G0W0@r²SCAN predicts that K2NaAlH5 (Amm2) has a smallest direct bandgap in single-shot GW (G₀W₀) with spin–orbit effects of 1.77 eV and a lowest direct bandgap relative to the fundamental bandgap (one-shot GW with spin-orbit interaction) of 0.00 eV.
G0W0@r²SCAN (with r²SCAN's spin-orbit coupling added) predicts that RbScHf2O6 (P3m1, trigonal) has a smallest direct bandgap in single-shot GW (G₀W₀) with spin–orbit effects of 5.85 eV and a lowest direct bandgap relative to the fundamental bandgap (one-shot GW with spin-orbit interaction) of 0.02 eV.
G0W0@r²SCAN (with r²SCAN's spin-orbit coupling added) predicts that IrTeBr (C2/m) has a smallest direct bandgap in single-shot GW (G₀W₀) with spin–orbit effects of 1.37 eV and a lowest direct bandgap relative to the fundamental bandgap (one-shot GW with spin-orbit interaction) of 0.00 eV.
G0W0@r²SCAN (with r²SCAN's spin-orbit coupling added) gives Fr2NaLuCl6 (Fm-3m, cubic) a smallest direct bandgap in single-shot GW (G₀W₀) with spin–orbit effects of 8.20 eV and a lowest direct bandgap relative to the fundamental bandgap (one-shot GW with spin-orbit interaction) of 0.00 eV.